First-principles data

Compound; Symmetry; System; Method; Remark; Result; experimental value
Ti2NbGe6; -; (001) film, about 14 Å thick ({0001} on the underlying hexagonal axes), with Hf for the outermost Ti; r2SCAN; -; work function φ 3.73 eV; -
ordered FeSi0.5Ge0.5; P4/mmm, tetragonal; -; PBEsol; doubtful; density of states N(E) averaged over approximately EF ± 0.4 eV 0.528 states/eV per atom; -
In2Au2Sn; P-3m1, trigonal; (0001) face, thickness t = 12.8 Å; rev-vdW-DF2; doubtful: it includes the strain energy of another functional's geometry; surface energy 0.44 J/m²; -
CaZnSbH; R-3m, rhombohedral; (11-20) face, thickness t = 4.3 Å; HISS+SOC; doubtful: it includes the strain energy of another functional's geometry; surface energy 0.46 J/m²; -
Nb3Te4; P6_3/m, hexagonal; -; OFR2; doubtful: it includes the strain energy of another functional's geometry; E_f -0.53 eV per atom; -
Mg2RhNiSb2; Ibam; -; PBEsol; -; bulk modulus K 85 GPa; -
PtAgCuAl9; P4mm, tetragonal; Zn-for-Al substitution (site 9 of 9), 1 of 36 replaced; PBEsol; -; substitutional energy 0.06 eV; -
LaCu4In; Cmmm, orthorhombic; -; WC; -; density of states N(E) averaged over approximately EF ± 0.4 eV 0.538 states/eV per atom; -
Hg2ZnTe3; I-4m2, tetragonal; (100) face, thickness t = 11.2 Å; r2SCAN; -; E_vac − E_VBM 5.11 eV; -
BaSrRh2Co2Sn4; Imma; -; HISS; -; density of states N(E) averaged over approximately EF ± 0.4 eV 0.478 states/eV per atom; -
Ga3BNAs3; Cm, monoclinic; (010) face, thickness t = 7.3 Å; PBEsol; -; E_vac − E_VBM 5.06 eV; -
Cu3TeS3F; R3m, rhombohedral; -; sX-LDA; -; "calculated largest eigenvalue gap in the neighborhood of the Fermi level 1.270 eV; calculated gap between the highest occupied and lowest unoccupied levels 1.270 eV"; -
CrB-type MnB; -; (001) face, thickness t = 8.8 Å; LDA; -; "density of states N(E) averaged over approximately EF ± 0.2 eV 0.408 states/eV per atom; spin polarization around the Fermi energy -1.03 %; maximum spin magnetic moment on a single atom 3.106 Bohr magnetons"; -
Ag5Al4; I4/mmm, tetragonal; neutral vacancy on the Ag sublattice (next to 6 Ag and 6 Al), 27-atom supercell; r2SCAN; -; "average nearest-neighbor outward relaxation at the defect site -0.043 Å; maximum atomic displacement in the host lattice 0.099 Å"; -
RbY2TlS4; P-6m2, hexagonal; -; MACE-MPA-0 (machine-learned potential); -; lowest optical phonon frequency at Γ (imaginary shown as negative) 39.17 cm^-1; -
SrPt2InSb; P2_1/m, monoclinic; (010) face, thickness t = 9.0 Å; PBEsol; -; density of states N(E) averaged over approximately EF ± 0.2 eV 0.519 states/eV per atom; -
Mg4PdZn2; -; (0001) film, about 7 Å thick (on the ordered crystal's own axes); BEEF-vdW; -; density of states N(E) averaged over approximately EF ± 0.2 eV 0.450 states/eV per atom; -
CrRh3; P63/mmc; -; LDA; doubtful; net magnetization 0.07 Bohr magnetons per atom; -
ordered ZrSe0.5Te1.5; P-3m1, trigonal; -; rVV10; without LO-TO splitting; highest Γ-point phonon frequency 219 cm^-1; -
AgIn2SbTe2; Cmc2_1, orthorhombic; (010) face, thickness t = 11.8 Å; r2SCAN; -; E_vac − E_VBM 4.96 eV; -
Ta2Co3Au2; R-3m, rhombohedral; (0001) face, thickness t = 19.9 Å; BEEF-vdW; doubtful: the cells may be in different spin or electronic states, so their differences needn't come from the stated change; work function φ 5.19 eV; -
Hf3Pt2NiAl3; P31m; neutral Pt-on-Hf antisite, 27-atom cell; AM05; -; density of states N(E) averaged over approximately EF ± 0.4 eV 0.480 states/eV per atom; -
SnHfNb2S8; P2/m, monoclinic; neutral vacancy on the S sublattice (next to 1 Hf and 2 Nb), 24-atom supercell, referenced to the pure elements; LDA; doubtful: it includes the strain energy of another functional's geometry; ΔEf 2.77 eV; -
cotunnite PbCl2; Pnma, orthorhombic; -; HSE06; -; calculated smallest valence-to-conduction band gap at the same k-point 4.259 eV; band gap = 4.86 eV (orthorhombic, 5 K, from n=1 and n=2 excitons, assumed hydrogenic, exciton series)
Zr3GeO8; I-42m, tetragonal; Cu-for-Zr substitution (4-fold site), 1 of 12 replaced; r2SCAN+rVV10; -; "total spin moment ms of the cell 1 Bohr magnetons; maximum spin magnetic moment on a single atom 0.662 Bohr magnetons"; -
B3PN2; Cmcm, orthorhombic; -; r2SCAN+rVV10; -; volume 11.2 Å3/atom; -
monoclinic Cu2SnS3; -; -; PBEsol; -; calculated band gap 0.00 eV; -
S; P3_2, trigonal; substitutional Mg atom (site 1 of 2), 1 of 27 replaced; rVV10; -; substitutional energy -1.25 eV; -
FeCo2Pt; P4mm, tetragonal; -; PBEsol+DMFT; -; "largest persistent d-electron local moment in the paramagnet 2.251 Bohr magnetons; largest equal-time local magnetic moment of any d shell 2.629 Bohr magnetons"; -
TiIrAl3; Pm-3m, cubic; -; PBEsol; -; "density of states N(E) averaged over approximately EF ± 0.4 eV 0.859 states/eV per atom; spin polarization around the Fermi energy 16.75 %; maximum spin magnetic moment on a single atom 0.292 Bohr magnetons"; -
Pt8In2P; P4/mmm, tetragonal; neutral antisite In on the Pt sublattice (site 3 of 3), 33-atom supercell, referenced to the pure elements; mBEEF; doubtful: it includes the strain energy of another functional's geometry; ΔEf 0.49 eV; -
ZrV2Ga4; I4/mmm, tetragonal; -; PBEsol; -; volume 15.0 Å3/atom; -